Simulation summary

Within PBEsol, SnRuSr2O6 [I4/m] (2.5 GPa) is found to have a length of lattice vector a of 5.548 Å, a c lattice constant of 8.079 Å, a density ρ of 6.557 g cm⁻³, a mean NN distance of 2.096 Å, a minimum first-shell coordination distance d_min of O of 1.978 Å and a longest O bond length in the first coordination shell of 2.061 Å.

Ag3Sb [P-6m2] was studied in PBEsol (remark: doubtful), where its average electron speed at the Fermi level equals 9.806 10⁵ m/s.

MgZn [Fd-3m] was studied in PBEsol, where its lowest zone-center optical phonon frequency (negative if imaginary) equals 103.0 cm^-1.

Within GLLB-SC, a sheet of ScBCO (lattice parameters set to InBCO values) is found to have a hole conductivity effective mass (directional harmonic mean) of 0.499 mₑ.